Calculated properties

Crystal, Case, Functional, Remark, Result
bare (001) surface of monoclinic HfO2, "F atom (bonded to 2 Hf of the surface; F-surface Hf 2.05 to 2.19 Å) of reacted ClF3 (split into ClF (on O) and 2 × F (on Hf)), coverage 0.95 × 10¹⁴ cm⁻²", r2SCAN ΔSCF on r2SCAN+rVV10 geometries, "not checked against measurements; the surface is metastable, as it has a lower form; other products may be lower", "E_B(F 1s) minus mean E_B of the 3 F bonded to Cl in gaseous ClF3 -1.96 eV; initial-state effect on the fluorine 1s binding-energy shift with respect to F bound to Cl in gas-phase ClF3, an average over 3 such atoms -0.83 eV; CLS_FS of F 1s with respect to F bonded to Cl in gaseous ClF3, a mean over 3 such atoms -1.13 eV"
"4H-SiC(0001), with one H on each top Si atom", "F atom (in ClF, which has no bond to the surface; bonded to Cl) of reacted ClF3 (split into ClF (with no bond to the surface) and 2 × F (on Si)), coverage 1.02 per nm²", HSE06 ΔSCF on r2SCAN+rVV10 geometries, "not checked against measurements; other products may be lower; less sure, as electrons probably drifted into a level that the hole pulls down; a charge-transfer final state, so the main line may lie higher", E_B(F 1s) minus mean E_B of the 3 F bonded to Cl in gaseous ClF3 -4.03 eV